wurtzite GaAs (P63mc); HSE06 with spin-orbit coupling where it matters, at 300 K; HSE06 hole DOS mass: 0.33 m₀
ordered Mg₀.₇₅Zn₀.₂₅S (#215); r2SCAN+rVV10; magnetic moment per atom: 0.00 μ_B/atom
Hg₂TeCl₃ (#14); r2SCAN+D4; density ρ: 6.21 g/cm3; energy relative to competing phases: 6 meV/atom
Ba8MgZn15O24 (Fmm2), (001) surface; DFT-r2SCAN; γ_surf: 0.97 J/m²
MgAg₂SiS₄ (#7); DFT-r2SCAN; formation energy per atom: -0.79 eV per atom
Pb₃La₂Ca₃ (#193); DFT-r2SCAN; magnetic moment per atom: 0.00 μ_B/atom
β-Si3N4 (P63/m), interstitial C; DFT-r2SCAN (remark: with the framework broken); E_bind (single C interstitial): -6.35 eV
InPd₂Ca (#194), (0001) surface plane; DFT-r2SCAN; E_vac − E_F: 2.37 eV